Computed values

LiInO2 in I41/amd by PBEsol -> cell volume per atom 10.9 Å³/atom
NbSSe in No. 156 by GFN1-xTB (tight binding) -> density of states within about 0.4 eV of the Fermi energy 1.037 states/eV per atom